Calculated properties

HSE06 predicts that IrRhZnAl intermetallic in #215 has an electronic density of states near the Fermi level (within about 0.4 eV) of 0.220 states/eV per atom.

PBEsol gives the beryllium copper lead selenide BeCu2PbSe4 in #39 an electronic density of states near the Fermi level (within about 0.4 eV) of 0.377 states/eV per atom and a relative energy E_rel (reference: I-42m ordering) of 11.06 meV atom⁻¹.

r2SCAN predicts that ZrWN2 in P-6 (-2% biaxial strain in the (0001) plane) has an electronic density of states near the Fermi level (within about 0.4 eV) of 0.160 states/eV per atom, an energy relative to the unstrained structure of 19.02 meV atom⁻¹ and an avg. in-plane stress (+ = tension) of -12.80 GPa.

PBEsol predicts that Cu2AgPTe4 in #39 (remark: doubtful: it relaxed to a cell whose proportions differ from the given one's by over 8%) has an electronic density of states near the Fermi level (within about 0.4 eV) of 0.456 states/eV per atom and a relative energy E_rel (reference: I-42m ordering) of 50.29 meV atom⁻¹.

LDA predicts that rock-salt zirconium(III) nitride has an electronic density of states near the Fermi level (within about 0.4 eV) of 0.317 states/eV per atom.

PBEsol gives the zinc copper oxide Zn7CuO8 in #123 ((110) plane strained biaxially by +2%) an electronic density of states near the Fermi level (within about 0.4 eV) of 0.137 states/eV per atom, a DOS spin polarization near E_F of -12.16 %, a max. atomic spin moment m_s of 0.261 μB, an energy relative to the unstrained structure of 6.752 meV atom⁻¹ and an avg. in-plane stress (+ = tension) of 5.548 GPa.

WC gives the titanium cobalt germanide TiCo6Ge6 in #191 an electronic density of states near the Fermi level (within about 0.4 eV) of 0.781 states/eV per atom.

r²SCAN-L predicts that Ti5Ru7 in P-3m1 has an electronic density of states near the Fermi level (within about 0.4 eV) of 1.106 states/eV per atom.